Calculated properties

Calculations on an O atom (bonded to 1 In and 2 Ga; 3.33 Å from the defect) at an O vacancy holding one H (charge +1; as H on metal; the missing O was bonded to 1 In and 3 Zn; nearest metals Zn at 1.9 Å, Zn at 2.3 Å, In at 2.6 Å, Zn at 2.9 Å and Ga at 3.2 Å) in amorphous InGaZnO4 (cooled at 270 K/ps) with LAK on r2SCAN geometries (remark: such values missed their lab check; a learned potential made the glass; includes a lasting rearrangement of the glass) yield a quadrupole coupling C_Q of ¹⁷O of 4.58 MHz.